Calculated properties

compound & case & method & remark & result \\
\hline
In-Ga-Zn oxide (amorphous, 3:1:1 metal atomic ratio) & Ga atom (bonded to 4 O; 3.35 Å from the defect) at interstitial H (charge -1; as H on metal; nearest metals In at 1.8 Å, In at 1.9 Å, In at 3.1 Å, In at 3.3 Å and Ga at 3.4 Å) & r²SCAN & not checked against measurements; a learned potential made the glass; usually not the lowest form at this charge; without the cell's charged background, about 0.2 eV higher per unit of positive charge; with the core hole its sign may differ & initial-state Ga 1s binding energy relative to the average for gallium in the defect-free film -0.28 eV; ΔE$_{B}$(Ga 1s, initial state) with respect to the same site in the defect-free cell -0.10 eV \\
missing oxygen atom in amorphous In-Zn oxide with an In-to-Zn atomic ratio of 5:1 & E$_{F}$ − E$_{CBM}$ = 0, Δμ = 0 with respect to ½O$_{2}$ & r²SCAN & a learned potential made the glass; not checked against measurements & root-mean-square deviation of the formation energy from its site average, charge +2 0.55 eV \\
Mo(110) (clean) & band of the umbrella of CH3 bonded to N (2 modes per cell) at the reacting site before the step NMe2* → MeN=CH2* + H* (earlier: NMe2 is adsorbed alone), 1.1 nm² surface cell & r2SCAN+rVV10 & such values missed their lab check in r2SCAN+rVV10 & harmonic freq. (intensity-weighted avg.) 1445 1/cm; harmonic wavenumber after deuteration (H → D) 1112 1/cm \\
one Co adatom on monolayer WS$_{2}$ stretched biaxially by 3% & - & GGA-PBEsol & the same calculation in r2SCAN+rVV10 missed its lab check on metal adatoms & ΔE$_{ads}$ from the free atom (negative = exothermic) -3.254 eV \\